Computed values

According to DFT-HSE06, AlGaAs2(112) [P-4m2] [zincblende (110)] grown on InGaP2(112) [P-4m2] [zincblende (110)], lattice match 2 (remark: not checked against measurements) has a VBO (AlGaAs2 relative to InGaP2) of 0.14 eV and a CBO (AlGaAs2 relative to InGaP2) of 0.11 eV.

At the r2SCAN+rVV10 with HSE06 band edges level, CaPtF6(01-12) [R-3] grown on As2Te3(001) [C2/m] shows a VBO (CaPtF6 relative to As2Te3) of -3.78 eV and a CBO (CaPtF6 relative to As2Te3) of 0.21 eV.

According to r2SCAN+rVV10 with HSE06 band edges, SiC2N4(110) [Pn-3m] grown on CuBr(110) [F-43m] has a VBO (SiC2N4 relative to CuBr) of -2.05 eV and a CBO (SiC2N4 relative to CuBr) of 1.33 eV.

At the r2SCAN+rVV10 with HSE06 band edges level, C2/c Bi2Se3O10(11-1) on R3c LiTaO3(11-20) shows a VBO (Bi2Se3O10 relative to LiTaO3) of 0.38 eV.